We ran DFT-HSE06 on orthorhombic LuBiS3 [Pnma, No. 62] and found that its computed smallest direct band-gap energy Eg,dir is 2.37 eV, its computed band gap with SOC is 1.73 eV, its crystallographic density Dx is 7.02 g/cm3 and its energy above the convex hull of competing phases is 36 meV atom⁻¹.
We ran r²SCAN with the coupling to phonons on orthorhombic Nd3Mg4In4 [Immm, No. 71] and found that its Sommerfeld coefficient γ (r2SCAN, SOC-corrected where applicable) is 9.05 mJ/(mol K²).
When rhombohedral GeSiTe3 [R-3, No. 148] is calculated with DFT-HSE06, the computed band-gap energy is 2.27 eV.
We ran DFT-r2SCAN on Zr3ON [C2/m] and found that its V/N is 14.5 Å^3/atom.